Computed values

* diffusion of the interstitial F along the Σ11 (113)[1-10] symmetric tilt grain boundary in L12 Al3Sc: GGA-PBEsol (remark: not checked against measurements) energy change on moving the defect from bulk Al3Sc to the boundary (negative if energetically favourable) -1.15 eV